Simulation summary

TiNbAl2 (space group P4/mmm) by r²SCAN -> heat of formation -0.44 eV atom⁻¹
VSn2S2Se4 (space group P3m1) by HSE06 (remark: doubtful: it includes the strain energy of another functional's geometry) -> heat of formation -0.49 eV atom⁻¹